DFT results

r2SCAN run on amorphous (HfO₂)₀.₆₃(ZrO₂)₀.₃(TiO₂)₀.₀₇ (remark: a learned potential made the glass) finished: static dielectric constant = 19.9
r2SCAN run on amorphous Si₀.₆₈Sr₀.₃₂O₁.₁N₀.₃₈₇ (remark: a learned potential made the glass) finished: static dielectric constant = 8.58
r2SCAN run on amorphous In52Sn36Ge12 oxide (remark: a learned potential made the glass) finished: static dielectric constant = 14.9
r2SCAN run on amorphous Zr77Hf14Ta9 oxide (remark: a learned potential made the glass) finished: static dielectric constant = 23.4